First-principles data

We ran r²SCAN on In substituting for Hf near the a-HfO<sub>2</sub>/a-In<sub>2</sub>O<sub>3</sub> interface (distance to interface 1 = 0.4 Å, in a-HfO<sub>2</sub>, O coordination number 6) (remark: one site in one model; a metastable level in HSE06; not converged with the cell's size; the same calculation in HSE06 missed its lab check) and found that its transition level above valence band of amorphous In2O3 (0/-1) is 0.54 eV.